First-principles data

HISS gives a vanadium-on-chromium substitution in CrHfCN (Cm) (1 in 8) a calculated widest gap near the Fermi level of 0.467 eV, a calculated gap between filled and empty levels of 0.467 eV, a net spin moment of the cell of 1 μB and a largest spin moment on one atom of 2.630 μB.
r²SCAN0 gives a neutral sulfur self-interstitial in Pb3SnSSe3 (Pmm2) (32-atom cell) a calculated widest gap near the Fermi level of 1.475 eV and a calculated gap between filled and empty levels of 1.475 eV.
SOGGA11 predicts that a nitrogen-on-oxygen substitution (site 2 of 3) in UCd2O5 (C2/c) (1 in 20) has a calculated widest gap near the Fermi level of 1.312 eV and a calculated gap between filled and empty levels of 0.410 eV.
GGA-PBEsol predicts that a neutral aluminum-site vacancy (site 1 of 2) in MgAl2Se4 (I-4) (35-atom cell) has a calculated widest gap near the Fermi level of 1.046 eV and a calculated gap between filled and empty levels of 0.358 eV.
HSE06 predicts that a neutral sulfur-site vacancy (next to 2 As) in a sheet of AsS2 (30-atom cell) has a calculated widest gap near the Fermi level of 2.497 eV and a calculated gap between filled and empty levels of 2.497 eV.
HSE06 predicts that a gold-on-zinc substitution (site 4 of 5) in MgZn5S3Se3 (Cm) (1 in 15) has a calculated widest gap near the Fermi level of 2.063 eV and a calculated gap between filled and empty levels of 0.000 eV.
HSE06 gives Ga7P4AsSb2 (Cm) a calculated widest gap near the Fermi level of 1.188 eV and a calculated gap between filled and empty levels of 1.188 eV.
HSE06 gives an arsenic-on-bismuth substitution in trirutile-type MgBi2O6 (12.5% As) a calculated widest gap near the Fermi level of 1.185 eV and a calculated gap between filled and empty levels of 1.185 eV. Experimentally, undoped MgBi2O6 (P42/mnm) has an optical gap of 1.8 eV (diffuse reflectance).
HSE06 predicts that an antimony-on-magnesium substitution in MgAl2O4 (Cmcm) (1 in 10) has a calculated widest gap near the Fermi level of 3.142 eV, a calculated gap between filled and empty levels of 1.760 eV, a net spin moment of the cell of 1 μB and a largest spin moment on one atom of 0.202 μB.
r²SCAN+D3(BJ) gives an yttrium-on-magnesium substitution in wurtzite MgTe (1 in 24) (remark: doubtful: this method may have relaxed the cell to another structure than the given one) a calculated widest gap near the Fermi level of 3.008 eV. In the lab, undoped MgTe (β, wurtzite, P63mc) shows a band gap of 3.49 eV (direct).
r²SCAN+rVV10 predicts that Se substituting for O in K2H6PbO6 (R-3) (1 in 24) (remark: doubtful: it relaxed to a cell whose proportions differ from the given one's by over 8%) has a calculated widest gap near the Fermi level of 2.175 eV and a calculated gap between filled and empty levels of 1.556 eV.
HSE06 gives double perovskite Sc2MnNiO6 (remark: not the ground state) a calculated widest gap near the Fermi level of 3.076 eV, a calculated gap between filled and empty levels of 3.076 eV and a largest spin moment on one atom of 3.005 μB.